Simulation summary

Within ωB97X-D3(BJ), the gas-phase reaction HfCpCl3 + Si(OCH3)(OSiH3)3 → Hf(CH3O)Cl3 + Si(OSiH3)3(cyclo[CHCHCHCHCH]) (second reactant: a molecular model of a methoxy group; surface modeled: silica) (remark: another of the model's groups binds in the highest saddle, which may lie too low) is found to have a ΔE_ZPE (singlet TS minus separated reactants) of 3.7 kJ/mol.